Computed values

We ran PET-MAD-S 1.6 (machine-learned potential) on GaAl3P2Sb2 (space group R3m) and found that its shear modulus (Hill average) is 34.31 GPa, its Young's modulus (Hill average) is 86.75 GPa, its elastic constant C11 is 108.7 GPa, its elastic constant C12 is 37.39 GPa, its elastic constant C13 is 32.78 GPa and its elastic constant C33 is 129.2 GPa.

When AuCu$_2$Ag (space group #47) is calculated with PET-MAD-S 1.6 (machine-learned potential) (remark: without LO-TO splitting), the top optical phonon is 192 cm⁻¹.

When InB$_4$PSbAs$_3$ (space group #1) is calculated with PET-OMAD-S (machine-learned potential), the shear modulus (Hill average) is 76.69 GPa, the Young's modulus (Hill average) is 186.3 GPa, the highest zone-centre vibration of the computed cell is 660.7 cm⁻¹, the energy of mixing from InB4PSb4 and InB4PAs4 in the I-4 structure is 17.03 meV/atom, the Poisson's ratio (Hill average) is 0.215 and the Vickers hardness (empirical estimate) is 11.58 GPa.

When CaCrMnP$_2$ (space group #119) (+3% biaxial strain parallel to (100)) is calculated with DFT-r2SCAN (remark: doubtful), the lowest optical phonon at the zone centre (negative if imaginary) is 114.8 cm⁻¹.

When V$_3$CrMo (space group #63) is calculated with rev-vdW-DF2, the theoretical band gap is 0.00 eV.

We ran DFT-PBEsol on ordered Cs$_{0.5}$Na$_{0.5}$SnSb (space group #164) (remark: without LO-TO splitting) and found that its top optical phonon is 143 cm⁻¹.

When D019 MoCo$_3$ is calculated with DFT-r2SCAN, the lattice constant a is 5.047 Å, the lattice constant c is 4.113 Å, the density is 9.984 g/cm³, the mean distance to the nearest neighbour is 2.483 Å and the mean distance from Co to its 12 nearest neighbours is 2.519 Å. Experimentally, MoCo3 (P63/mmc) has a = 5.13, c = 4.119 Å (κ, MgCd3 type).

We ran MACE-MPA-0 (machine-learned potential) on GaAl2N3 (space group Immm) (+1.5% biaxial strain in the (010) plane) and found that its volume is 9.0 Å³ per atom.

We ran r2SCAN+D3(BJ)-ATM on Al$_3$GaN$_3$P (space group #8) and found that its mean electron mass is 0.28 electron masses.

We ran r2SCAN+D3(BJ)-ATM on SrGa$_4$O$_7$ (space group #15) (uniaxially strained by +1.5% along [010]) and found that its static permittivity is 9.8.

When Cu$_2$HfTe$_3$ (space group #11) is calculated with DFT-HSE06, the theoretical band gap is 0.31 eV.

When ordered InP$_{0.5}$Sb$_{0.5}$ (space group #12) is calculated with BEEF-vdW, the energy of formation is 0.04 eV per atom.

We ran r2SCAN+D3(BJ)-ATM on Cd2SiTe4 (space group I-42m) (remark: without LO-TO splitting) and found that its top optical phonon is 363 cm⁻¹.

We ran DFT-PBEsol on CdPb5Se6 (space group C2/m) and found that its shear modulus (Hill average) is 25.67 GPa, its Young's modulus (Hill average) is 66.57 GPa, its highest zone-centre vibration of the computed cell is 148.6 cm⁻¹, its energy of mixing from PbSe and CdSe in the Fm-3m structure is 9.21 meV/atom, its Poisson's ratio (Hill average) is 0.296 and its longitudinal speed of sound in a polycrystal is 3.292 km/s.

When SrPtGe$_3$ (space group #107) (pressurized to 5 GPa) is calculated with DFT-HSE06, the lowest optical phonon at the zone centre (negative if imaginary) is 98.07 cm⁻¹.

When Cu$_2$PbTe$_3$ (space group #44) is calculated with DFT-PBEsol (remark: without LO-TO splitting), the top optical phonon is 186 cm⁻¹.